| compound | symmetry | theory | electron density of states mass [m_e] | effective density of conduction states at 300 K [per cm³] | distance to the next conduction band [eV] | hole mass [m_e] | hole density of states mass [m_e] | effective density of valence states at 300 K [per cm³] |
|---|---|---|---|---|---|---|---|---|
| SnN2F2 | Cm | r²SCAN+rVV10 | 1.5 | 4.5e+19 | 1.10 | 2.3 | 7.0 | 4.6e+20 |